Formula, Case, Theory, Remark, Result
"H split-off from the Ru(C6H6)(chd) adsorbate, leaving Ru(cyclo[CCHCHCHCHCH])(chd)* and H*, on Ru(0001) precoated with 7.5 CO per square nanometre", "1.59 nm² cell, chd: 1,3-cyclohexadiene", harmonic transition-state theory on r2SCAN+rVV10//rev-vdW-DF2, the same calculation in rev-vdW-DF2 missed its lab check on clean surfaces' barriers, log10 kf(200 °C) in s⁻¹ 2.7; log10 kf(300 °C) in s⁻¹ 4.6; log10 kf(400 °C) in s⁻¹ 6.0
reaction WCl6* + H* → WCl5* + HCl* on Si-terminated tetragonal WSi2(112) precovered with 7.2 H per nm², A = 1.24 nm², harmonic transition-state theory on optB88-vdW//rev-vdW-DF2, "the same calculation in rev-vdW-DF2 missed its lab check on clean surfaces' barriers; the layer rearranges into a higher form than its reference, and a lower one may exist; a ligand has nearly left the adsorbed molecule; may be too fast, as any rise to the separated fragments isn't counted", "log10 of the forward rate coefficient in s⁻¹ per surface site at 200 °C, for unit coverages of the reactants -8.2; log10 of the forward rate coefficient in s⁻¹ per surface site at 300 °C, for unit coverages of the reactants -4.4; log10 of the forward rate coefficient in s⁻¹ per surface site at 400 °C, for unit coverages of the reactants -1.8"
NH3* + Br* → NH2* + HBr* on Si-terminated Mo5Si3(110), -, harmonic transition-state theory on optB88-vdW//rev-vdW-DF2, the same calculation in rev-vdW-DF2 missed its lab check on barriers, "log10 of the forward rate coefficient in s⁻¹ per surface site at 200 °C, for unit coverages of the reactants -3.4; log10 of the forward rate coefficient in s⁻¹ per surface site at 300 °C, for unit coverages of the reactants -0.6; log10 of the forward rate coefficient in s⁻¹ per surface site at 400 °C, for unit coverages of the reactants 1.3; base-10 logarithm of the per-site reverse rate constant in s⁻¹ at 300 °C and unit coverages 8.0"
the reaction CH3NCH2* → CH3N* + CH2* on Co/Si-terminated CoSi2(110), -, harmonic transition-state theory on optB88-vdW//rev-vdW-DF2, the same calculation in rev-vdW-DF2 missed its lab check on barriers, log10 kf(200 °C) in s⁻¹ 3.6; log10 kf(300 °C) in s⁻¹ 5.3; log10 kf(400 °C) in s⁻¹ 6.5; base-10 logarithm of the per-site reverse rate constant in s⁻¹ at 300 °C and unit coverages -2.2; log10 of the reactive sticking probability at 300 °C 0.0
step SiF3N(CH3)2* → N(CH3)2* + SiF3* on the (131) surface of C54-TiSi2 (a < b < c) with Si/Ti termination, -, harmonic transition-state theory on RPBE//rev-vdW-DF2, DFT didn't follow the whole path, log10 kf(200 °C) in s⁻¹ 7.7; log10 kf(300 °C) in s⁻¹ 8.5; log10 kf(400 °C) in s⁻¹ 9.0; base-10 logarithm of the per-site reverse rate constant in s⁻¹ at 300 °C and unit coverages 0.6; log10 of the reactive sticking probability at 300 °C -9.4
the reaction cyclo[CH2CH2CH2CH2CH2]* → cyclo[CH2CH2CH2CH2CH]* + H* on Ir(100), -, harmonic transition-state theory on optB88-vdW//rev-vdW-DF2, the same calculation in rev-vdW-DF2 missed its lab check on barriers, log10 kf(200 °C) in s⁻¹ 8.6; log10 kf(300 °C) in s⁻¹ 9.3; log10 kf(400 °C) in s⁻¹ 9.9; base-10 logarithm of the per-site reverse rate constant in s⁻¹ at 300 °C and unit coverages 6.3; log10 of the reactive sticking probability at 300 °C -0.4
Mo((CH3)3CN)2(N(CH3)2)2* → Mo(CH3C(CH2)(CH3)N)((CH3)3CN)(N(CH3)2)2* + H* on Mo(321) at an B precoverage of 16.2 nm⁻², A = 1.67 nm², harmonic transition-state theory on r2SCAN+rVV10//rev-vdW-DF2, "the same calculation in rev-vdW-DF2 missed its lab check on clean surfaces' barriers; an adsorbed state may be short-lived; the barrier may be far too high, as the path may not begin at the reactant's lowest pose; may be too fast, as any rise to the separated fragments isn't counted", log10 kf(200 °C) in s⁻¹ -0.1; log10 kf(300 °C) in s⁻¹ 2.2; log10 kf(400 °C) in s⁻¹ 3.9
reaction Ni(EtCp)2* + H* → Ni(EtCp)* + EtCpH* on Ni/Si-terminated NiSi(010) (axes b < a < c), EtCpH: 1-ethylcyclopentadiene, harmonic transition-state theory on r2SCAN+rVV10//rev-vdW-DF2, "the same calculation in rev-vdW-DF2 missed its lab check on barriers; the path may rise further; only an estimate, as no saddle converged", "log10 of the forward rate coefficient in s⁻¹ per surface site at 200 °C, for unit coverages of the reactants -0.4; log10 of the forward rate coefficient in s⁻¹ per surface site at 300 °C, for unit coverages of the reactants 2.1; log10 of the forward rate coefficient in s⁻¹ per surface site at 400 °C, for unit coverages of the reactants 3.9; base-10 logarithm of the per-site reverse rate constant in s⁻¹ at 300 °C and unit coverages -20.7"
"SiH3N(CH3)2* ⟶ SiH2N(CH3)2* + H* on a 7.6 nm⁻² Si-precovered, Si-terminated IrSi(011) surface (b < a < c)", A = 1.57 nm², harmonic transition-state theory on RPBE//rev-vdW-DF2, "may be too fast, as any rise to the separated fragments isn't counted", log10 kf(200 °C) in s⁻¹ 10.0; log10 kf(300 °C) in s⁻¹ 10.3; log10 kf(400 °C) in s⁻¹ 10.6; log10 of the reactive sticking probability at 300 °C -8.6
reaction RhCl(CO)2* → RhCl(CO)* + CO* on Si-terminated MnP-type RhSi(011) (axes b < a < c) precovered with 3.8 N(CH3)2 per nm², A = 1.58 nm², harmonic transition-state theory on rev-vdW-DF2, "this method missed its lab check on clean surfaces' barriers; may be too fast, as any rise to the separated fragments isn't counted", "log10 kf(200 °C) in s⁻¹ 3.0; log10 kf(300 °C) in s⁻¹ 4.8; log10 kf(400 °C) in s⁻¹ 6.0; log10 of the reactive sticking coefficient at 300 °C, neglecting site blocking by the layer 0.0"
TaF5* → TaF4* + F* step on Si-terminated TaSi2(10-12) at a CH3 precoverage of 6.5 nm⁻², A = 1.53 nm², harmonic transition-state theory on r2SCAN+rVV10//rev-vdW-DF2, "the same calculation in rev-vdW-DF2 missed its lab check on clean surfaces' barriers; the surface itself rearranges; the layer rearranges into a higher form than its reference, and a lower one may exist; getting through the layer probably has a higher barrier; may be too fast, as any rise to the separated fragments isn't counted", "log10 kf(200 °C) in s⁻¹ 5.1; log10 kf(300 °C) in s⁻¹ 6.2; log10 kf(400 °C) in s⁻¹ 7.0; log10 of the reactive sticking coefficient at 300 °C, neglecting site blocking by the layer -4.7"
splitting of surface-bound SiH2I2 into adsorbed SiH2I and one iodine adatom on the silicon-terminated (110) face of Mo3Si precovered with 7.4 bromine atoms per square nanometer, A = 1.35 nm², harmonic transition-state theory on rev-vdW-DF2, "this method missed its lab check on clean surfaces' barriers; the layer rearranges into a higher form than its reference, and a lower one may exist", log10 kf(200 °C) in s⁻¹ -4.7; log10 kf(300 °C) in s⁻¹ -1.7; log10 kf(400 °C) in s⁻¹ 0.4; base-10 logarithm of the per-site reverse rate constant in s⁻¹ at 300 °C and unit coverages 7.6
NbI5* → NbI4* + I* step on Si-terminated NbSi2(10-12) at a CH3 precoverage of 6.5 nm⁻², A = 1.53 nm², harmonic transition-state theory on rev-vdW-DF2, "this method missed its lab check on clean surfaces' barriers; the surface itself rearranges; includes a transfer of charge that depends on the cell, and is probably overstated; the barrier may be far too high, as the path may not begin at the reactant's lowest pose; the layer rearranges into a higher form than its reference, and a lower one may exist; may include a further rebuilding of the surface; may be too fast, as any rise to the separated fragments isn't counted", log10 kf(200 °C) in s⁻¹ -9.9; log10 kf(300 °C) in s⁻¹ -6.2; log10 kf(400 °C) in s⁻¹ -3.6
reaction Pt(CH3)2(CO)2* + H* → Pt(CH3)(CO)2* + CH4* on Si-terminated PtSi(011) (axes b < a < c) precovered with 2.5 H per nm², A = 1.58 nm², harmonic transition-state theory on r2SCAN+rVV10//rev-vdW-DF2, "the same calculation in rev-vdW-DF2 missed its lab check on clean surfaces' barriers; it may split as it lands; may be too fast, as any rise to the separated fragments isn't counted", "log10 of the forward rate coefficient in s⁻¹ per surface site at 200 °C, for unit coverages of the reactants 0.3; log10 of the forward rate coefficient in s⁻¹ per surface site at 300 °C, for unit coverages of the reactants 2.5; log10 of the forward rate coefficient in s⁻¹ per surface site at 400 °C, for unit coverages of the reactants 4.1"
"cleavage of hydrogen from surface-bound CNH2, with CNH and H both staying adsorbed, on Ni2Al3(10-11) terminated by aluminum", -, harmonic transition-state theory on r2SCAN+rVV10//rev-vdW-DF2, the same calculation in rev-vdW-DF2 missed its lab check on barriers, log10 kf(200 °C) in s⁻¹ -4.1; log10 kf(300 °C) in s⁻¹ -1.0; log10 kf(400 °C) in s⁻¹ 1.2; base-10 logarithm of the per-site reverse rate constant in s⁻¹ at 300 °C and unit coverages -2.6
reaction Al(CH3CH(CH2)CH3)3* → Al(CH3CH(CH2)CH3)2* + CH3CH(CH2)CH3* on Al/Ni-terminated NiAl(110) precovered with 1.2 iPr-dad per nm², "1.64 nm² cell, iPr-dad: 1,4-diisopropyl-1,4-diazabutadiene", harmonic transition-state theory on rev-vdW-DF2, "this method missed its lab check on clean surfaces' barriers; may be too fast, as any rise to the separated fragments isn't counted", log10 kf(200 °C) in s⁻¹ 7.9; log10 kf(300 °C) in s⁻¹ 8.4; log10 kf(400 °C) in s⁻¹ 8.7
the reaction Al(C2H5)2(CH3O)* → Al(C2H5)2* + CH3O* on Al-terminated D023-ZrAl3(110), -, harmonic transition-state theory on RPBE//rev-vdW-DF2, a reactant or product has no intact minimum, log10 kf(200 °C) in s⁻¹ 7.0; log10 kf(300 °C) in s⁻¹ 8.0; log10 kf(400 °C) in s⁻¹ 8.7; log10 of the reactive sticking probability at 300 °C -3.9
reaction HfCp2(NH)Cl* → HfCp2Cl* + NH* on Hf/N-terminated HfN(100), -, harmonic transition-state theory on optB88-vdW//rev-vdW-DF2, "the same calculation in rev-vdW-DF2 missed its lab check on barriers; a lower path, on which other bonds change too, may exist; the barrier may be too low, as DFT didn't follow the whole path; the barrier may be far too high, as the path may not begin at the reactant's lowest pose", log10 kf(200 °C) in s⁻¹ -9.1; log10 kf(300 °C) in s⁻¹ -5.3; log10 kf(400 °C) in s⁻¹ -2.6; base-10 logarithm of the per-site reverse rate constant in s⁻¹ at 300 °C and unit coverages 2.5
adsorbed SiIOH splitting into adsorbed OH and SiI on tetragonal MoSi2(110) with Mo/Si termination, -, harmonic transition-state theory on optB88-vdW//rev-vdW-DF2, the same calculation in rev-vdW-DF2 missed its lab check on barriers, log10 kf(200 °C) in s⁻¹ 2.6; log10 kf(300 °C) in s⁻¹ 4.3; log10 kf(400 °C) in s⁻¹ 5.5; base-10 logarithm of the per-site reverse rate constant in s⁻¹ at 300 °C and unit coverages 6.7
conversion of surface-bound cyclopentadienyl into surface-bound cyclo[CCHCHCHCH] and an adsorbed hydrogen atom on the Si/Ti-terminated (0001) face of Ti5Si3, -, harmonic transition-state theory on r2SCAN+rVV10//rev-vdW-DF2, "the same calculation in rev-vdW-DF2 missed its lab check on barriers; run without spin, with rev-vdW-DF2's change with spin added; the program warned about an electronic state", log10 kf(200 °C) in s⁻¹ 5.9; log10 kf(300 °C) in s⁻¹ 7.1; log10 kf(400 °C) in s⁻¹ 8.0; base-10 logarithm of the per-site reverse rate constant in s⁻¹ at 300 °C and unit coverages -2.7
ligand-dissociation step Rh(cyclo[CCHCHCHCH])(C2H4)2* ⟶ Rh(C2H4)2* + cyclo[CCHCHCHCH]* at the Rh(111) surface, -, harmonic transition-state theory on r2SCAN+rVV10//rev-vdW-DF2, "the same calculation in rev-vdW-DF2 missed its lab check on barriers; an adsorbate's ring lies on the surface, and has nearly left its metal; the saddle has no imaginary mode on a rigid slab; the slab's lower magnetic state isn't used", log10 kf(200 °C) in s⁻¹ 6.2; log10 kf(300 °C) in s⁻¹ 7.4; log10 kf(400 °C) in s⁻¹ 8.2
the reaction Al(CH3)3* + WOF4* → Al(CH3)3F* + WOF3* on W(110), -, harmonic transition-state theory on rev-vdW-DF2, this method missed its lab check on barriers; further bonds break past the saddle, "log10 of the forward rate coefficient in s⁻¹ per surface site at 200 °C, for unit coverages of the reactants 10.2; log10 of the forward rate coefficient in s⁻¹ per surface site at 300 °C, for unit coverages of the reactants 10.6; log10 of the forward rate coefficient in s⁻¹ per surface site at 400 °C, for unit coverages of the reactants 10.9"
the reaction CH3N(C)CHCNC* → CH3N(C)CHC* + CN* on Co(0001), -, harmonic transition-state theory on rev-vdW-DF2, this method missed its lab check on barriers, log10 kf(200 °C) in s⁻¹ 8.5; log10 kf(300 °C) in s⁻¹ 9.3; log10 kf(400 °C) in s⁻¹ 9.9; base-10 logarithm of the per-site reverse rate constant in s⁻¹ at 300 °C and unit coverages 4.8
Al(C2H5)Cl* dissociating to AlCl* + C2H5* on Al/Cu-terminated η2 CuAl(001) in the b < c < a axis convention, -, harmonic transition-state theory on RPBE//rev-vdW-DF2, -, log10 kf(200 °C) in s⁻¹ 5.6; log10 kf(300 °C) in s⁻¹ 6.8; log10 kf(400 °C) in s⁻¹ 7.6; base-10 logarithm of the per-site reverse rate constant in s⁻¹ at 300 °C and unit coverages 8.3